Simulation summary

1. a-InGaO (In:Ga = 1:1), O atom (bonded to 2 In and 1 Ga; 2.86 Å from the defect) at interstitial H (charge -1; as H on metal; nearest metals In at 1.7 Å, In at 2.0 Å, Ga at 3.2 Å, Ga at 3.5 Å and In at 3.5 Å): HSE06 on r2SCAN geometries (remark: such values missed their lab check; a learned potential made the glass; usually not the lowest form at this charge; includes a lasting rearrangement of the glass) oxygen-17 quadrupolar coupling C_Q 5.08 MHz
2. the reaction acac* + CH3OH* → Hacac* + CH3O* on Ir(111), Hacac: acetylacetone (enol), acac: acetylacetonate: optB88-vdW//rev-vdW-DF2 (remark: not checked against measurements) reaction energy E_rxn, non-interacting separate adsorbates 0.29 eV
3. a-InZnO (In:Zn = 1:1), O atom (bonded to 3 In and 1 Zn at 2.19 to 2.26 Å), defect-free quenched configuration #2: LAK on r2SCAN geometries (remark: such values missed their lab check; a learned potential made the glass) oxygen-17 quadrupolar coupling C_Q -2.47 MHz
4. α-quartz SiO2, C incorporated on the Si sublattice neighboring a vacancy on the Si sublattice, charge -3, spin 1/2, about C1 symmetry, nucleus: O with 1 Si at 1.58 Å, 2.26 Å from the atom with the most spin: HSE06 hybrid DFT (remark: HSE06, which gave the structure, may spread the hole too far) isotropic ¹⁷O hyperfine constant A_iso -133 MHz, electron–nuclear dipolar coupling constant T for ¹⁷O (A∥ = A_iso + 2T) -53.9 MHz, eQV_zz/h at the ¹⁷O nucleus -5.64 MHz, asymmetry parameter η 0.70, spin density integrated over the atom's Voronoi cell 0.345 electrons, s-projected spin magnetization within the atom's PAW sphere 0.018 electrons
5. zincblende GaAs, O incorporated on the As sublattice neighboring a vacancy on the Ga sublattice, charge -2, atom: As with 3 Ga at 2.41 to 2.42 Å, 2.2 Å from the defect: r2SCAN meta-GGA ground-state Bader charge of As -0.53 e, As Bader charge variation ΔQ with respect to the perfect lattice 0.14 e
6. the Al vacancy on Al-terminated I4/mmm Al4Ca(101), ideal cut, lowest-energy termination: r2SCAN meta-GGA (remark: not checked against measurements; this ideal face wouldn't be stable in equilibrium) hop-rate prefactor along [010] (Vineyard, harmonic approximation) 3.0 THz, absolute value of the imaginary vibrational frequency at the transition state, along [010] 1.2 THz
7. gas-phase ion-pair formation e⁻ + Ag(dmae) → Ag⁻ + dmae⁺ (rearranged) + e⁻, dmae: 2-dimethylaminoethoxo: B2GP-PLYP-D3(BJ)//ωB97X-D3(BJ) (remark: not checked against measurements) 0 K thermochemical threshold energy 5.86 eV
8. amorphous SiBCN containing 8 atomic percent hydrogen (modeled as Si28B24N54C8H10), reaction Si-C + HF → Si-F + H-C of one molecule with one Si-C bond, at one 1.77 Å bond picked for a low product, with the attacked Si bonded to 2 N and 1 C, and the leaving C to 1 B and 2 Si at angles of 110° and 117° to the bond: rev-vdW-DF2 on r2SCAN+rVV10 geometries (remark: the same calculation in r2SCAN+rVV10 missed its lab check on reaction energies; the glass is a bond-switching model; other bonds change too; this glass's gap and easiest reactions may be those of defects; the molecule splits at another bond first; the attacked bond doesn't fully break) product-state energy with the free molecule plus empty glass as the zero of energy (negative = more stable) -3.35 eV